Calculated properties

## WSi2C3 (I-4m2), (100) surface, 6.2 Å film
r2SCAN meta-GGA results
average nearest-neighbour interatomic distance: 1.852 Å
slab thickness between the outermost nuclei: 5.047 Å
shortest interatomic distance: 1.781 Å

## CdSnO3 (Pnma), (100) surface, 5.6 Å film
HSE06 hybrid DFT results
average nearest-neighbour interatomic distance: 2.040 Å
slab thickness between the outermost nuclei: 4.809 Å
shortest interatomic distance: 1.970 Å